Calculated properties

r²SCAN gives tetragonal LaTl$_2$Sn (P4/mmm) a ρλ along the worst axis of 12.8 ×10⁻¹⁶ Ω m².

r²SCAN gives Pb4Zn2Si3O11(SO4) (P21) a shear modulus of 26.9 GPa, a tensile modulus of 69.4 GPa, a Poisson's ratio (μ) of 0.29, a ρ of 6.10 g/cc, a modulus of hydrostatic compression of 53.7 GPa and a universal anisotropic index of 0.61. Experimentally, Pb4Zn2Si3O11(SO4) (P21) has a density of 6.07 g/cm³ (queitite).

r²SCAN predicts that orthorhombic CmBO$_3$ (Pnma) has a valence-band separation E$_{v1}$ − E$_{v2}$ within the VBM spin channel of 0.62 eV.

r²SCAN+U predicts that triclinic Na$_2$Li$_2$MoO$_4$ (P-1) has an average atomic basin volume of sodium from Bader analysis of 8.8 Å^3, an average atomic basin volume of lithium from Bader analysis of 2.9 Å^3, an average atomic basin volume of molybdenum from Bader analysis of 11.0 Å^3 and an average atomic basin volume of oxygen from Bader analysis of 17.0 Å^3.

r²SCAN gives orthorhombic Sc$_6$Ir$_5$Pt (Cmmm) an average Bader charge of Sc of 1.64 e, an average Bader charge of Ir of -1.66 e and an average Bader charge of Pt of -1.57 e.

r²SCAN gives cubic UPt$_4$Au (F-43m) a formation enthalpy of -0.68 eV per atom.

r²SCAN predicts that monoclinic Au$_8$Zn$_2$Ga (C2/m) has a n(Ga 4p) per atom summed over filled states of 2.5 and a normalized first moment of the occupied Ga 4p projected density of states about E$_F$ of -4.13 eV.

r²SCAN+rVV10 predicts that C14H15N5S (P-1) has an energy spacing of the two uppermost valence bands of 0.53 eV.

r²SCAN gives tetragonal Sc$_2$IrAu (P4/mmm) an imaginary part of the interband dielectric function at 0.5 eV of 41, an imaginary part of the interband dielectric function at 0.75 eV of 30, an imaginary part of the interband dielectric function at 1 eV of 31, an imaginary part of the interband dielectric function at 1.25 eV of 22, an imaginary part of the interband dielectric function at 1.5 eV of 12 and an imaginary part of the interband dielectric function at 2 eV of 8.6.

r²SCAN+rVV10 predicts that monoclinic PtH$_2$Cl$_6$ (C2/c) has a binding energy per atom relative to free atoms (SOC included) of 2.62 eV per atom.

r²SCAN gives orthorhombic La$_3$Ni$_3$Al (Cmcm) (remark: metallic, and in good metals electrons carry most of the heat) a K/μ of 8.54, a longitudinal sound velocity of 3.28 km/s, a shear wave velocity of 1.04 km/s, a Debye sound velocity v$_D$ of 1.19 km/s, a Debye characteristic temperature of 127 K and a minimum lattice thermal conductivity of 0.39 W/(m K).

r²SCAN+rVV10 predicts that monoclinic Na$_3$La$_2$PuTe$_6$ (C2/m) has an average atomic basin volume of sodium from Bader analysis of 10.3 Å^3, an average atomic basin volume of lanthanum from Bader analysis of 23.5 Å^3, an average atomic basin volume of plutonium from Bader analysis of 23.5 Å^3 and an average atomic basin volume of tellurium from Bader analysis of 50.3 Å^3.